Computed values

At the PBE level, V₂CP MAX phase (P6₃/mmc, #194) shows a density of states within about 0.4 eV of the Fermi level of 0.457 states/eV per atom.
At the PBE+SOC level, a W_Mo center (site 2 of 2) in hexagonal MoN (P6₃/mmc, #194) (25% W doping) shows a density of states within about 0.4 eV of the Fermi level of 0.406 states/eV per atom.
At the r2SCAN+D3(BJ) level, a Cd_Ag center (site 3 of 4) in monoclinic AlAgTe₂ (Pm, #6) (25% Cd doping) shows a density of states within about 0.4 eV of the Fermi level of 0.431 states/eV per atom.
According to PBEsol, a Ga_Al center (next to 8 Al and 4 Cu) in monoclinic Al₃Cu (C2/m, #12) (substitution level 1/27) has a density of states within about 0.4 eV of the Fermi level of 0.337 states/eV per atom.
At the PBEsol level, rhombohedral AlGa₅As₃Sb₃ (R3, #146) shows a density of states within about 0.4 eV of the Fermi level of 0.053 states/eV per atom.
According to RPBE, Sb substituting for Ta (site 1 of 2) in TaSiC2 (P3m1) (1 in 8) has a density of states within about 0.4 eV of the Fermi level of 0.305 states/eV per atom.
At the SCAN level, Nb₂CP MAX phase shows a density of states within about 0.4 eV of the Fermi level of 0.328 states/eV per atom.
According to PBEsol, C16 RhZr₂ has a density of states within about 0.4 eV of the Fermi level of 1.243 states/eV per atom.
At the r2SCAN level, a P_Se center (next to 2 Ge and 1 Sn) in monoclinic SnGeSe₄ (P2/m, #10) (substitution level 1/16) shows a density of states within about 0.4 eV of the Fermi level of 0.361 states/eV per atom.
According to vdW-DF-cx, rhombohedral Ti₂CN (R3̄m, #166) has a density of states within about 0.4 eV of the Fermi level of 0.336 states/eV per atom.
At the optB88-vdW level, orthorhombic Al₂GaSr₂Ge (Pmm2, #25) shows a density of states within about 0.4 eV of the Fermi level of 0.370 states/eV per atom.
At the r2SCAN level, a neutral Si-on-Ni antisite in HfCoNiSi2 (I-4m2) (25-atom cell) shows a density of states within about 0.4 eV of the Fermi level of 0.411 states/eV per atom, a spin polarisation near the Fermi level of -15.47 %, a net spin moment of the cell of 4.553 μB and a largest spin moment on one atom of 0.874 μB.
According to PBEsol, a neutral Va_V center in trigonal VSi₂ (P3₁12, #151) (27-atom supercell) has a density of states within about 0.4 eV of the Fermi level of 0.428 states/eV per atom.
At the r2SCAN level, B substituting for N in V3GeN (Cmcm) (1 in 6) shows a density of states within about 0.4 eV of the Fermi level of 0.688 states/eV per atom.
At the r2SCAN level, Ti5S8 (C2/m) shows a density of states within about 0.4 eV of the Fermi level of 0.537 states/eV per atom.
According to LDA, As substituting for Se (site 4 of 5) in NbMo3Se5Te3 (P3m1) (20% As) (remark: doubtful) has a density of states within about 0.4 eV of the Fermi level of 0.458 states/eV per atom.
According to PBEsol, a neutral C_Ge center in tetragonal Sn₂CGe (P4̄m2, #115) (32-atom supercell) has a density of states within about 0.4 eV of the Fermi level of 0.182 states/eV per atom.
According to PBEsol, Pd2NiIr5Si8 (Cm) has a density of states within about 0.4 eV of the Fermi level of 0.174 states/eV per atom and an energy of mixing from PdNi3Si4 and PdIr3Si4 in the Pm structure of -21.26 meV/atom.
According to PBE+D3, Mg6Zn5In (Imm2) has a density of states within about 0.4 eV of the Fermi level of 0.308 states/eV per atom.
According to PBE, a neutral Vac_Nb center in tetragonal CrNb₂B₂ (P4/mbm, #127) (30-atom supercell) has a density of states within about 0.4 eV of the Fermi level of 0.481 states/eV per atom.
At the PBEsol level, SnBi2Se2S (Imm2) shows a density of states within about 0.4 eV of the Fermi level of 0.460 states/eV per atom.
According to PBE+D3, a neutral Vac_Li center in rhombohedral HgLi (R3̄m, #166) (32-atom supercell) has a density of states within about 0.4 eV of the Fermi level of 0.329 states/eV per atom.
According to PBEsol, a neutral Vac_Ge center in tetragonal WGeSi (I4mm, #107) (27-atom supercell) has a density of states within about 0.4 eV of the Fermi level of 0.339 states/eV per atom.
According to PBE+D3(BJ), hexagonal ReHf₃S₈ (P6̄m2, #187) (remark: doubtful) has a density of states within about 0.4 eV of the Fermi level of 0.282 states/eV per atom.